First-principles data

PBEsol on r2SCAN+rVV10 geometries run on Ce-substituted perovskite SrZrO3 (1 Ce on Zr sites per 8 formula units), fully optimized at 0 GPa, space group P-1, pseudocubic axes chosen so that a ≤ b ≤ c (remark: not checked against measurements) finished: mean Z*_aa(Sr) = 2.44 e, site-averaged b-axis Born effective charge of strontium = 2.52 e, mean Born effective charge Z*_cc of Sr = 2.50 e, mean Z*_aa(Zr) = 5.96 e, site-averaged b-axis Born effective charge of zirconium = 5.97 e, mean Born effective charge Z*_cc of Zr = 5.94 e